1. WRhCu2 (P4/mmm): PET-MAD-S 1.6 (machine-learned potential) Hill-averaged shear modulus GH 26.28 GPa, Hill Young's modulus EH 75.45 GPa, elastic stiffness coefficient c11 235.0 GPa, elastic stiffness coefficient c12 232.4 GPa, elastic stiffness coefficient c13 168.5 GPa, elastic stiffness coefficient c33 196.8 GPa
2. Hg₂MgSSe₂ (#156): DFT (PBEsol) Hill-averaged shear modulus GH 14.19 GPa, Hill Young's modulus EH 39.02 GPa, elastic stiffness coefficient c11 72.49 GPa, elastic stiffness coefficient c12 45.83 GPa, elastic stiffness coefficient c13 38.20 GPa, elastic stiffness coefficient c33 79.54 GPa
3. SrAl₂O₄ (#227): MACE-MPA-0 (machine-learned potential) Hill-averaged shear modulus GH 46.83 GPa, Hill Young's modulus EH 127.8 GPa, elastic stiffness coefficient c11 184.1 GPa, elastic stiffness coefficient c12 143.5 GPa, elastic stiffness coefficient c44 81.03 GPa, polycrystalline Poisson's ratio ν (Hill average) 0.364
4. SrZnTeO₅ (#15): SevenNet-0 (machine-learned potential) (remark: doubtful: the cell is unstable against strain in DFT) Hill-averaged shear modulus GH 21.13 GPa, Hill Young's modulus EH 58.53 GPa, polycrystalline Poisson's ratio ν (Hill average) 0.385, longitudinal acoustic velocity (polycrystalline average) 4.626 km/s, transverse elastic wave velocity in the polycrystal 2.003 km/s, elastic-constant Debye temperature TD 278.1 K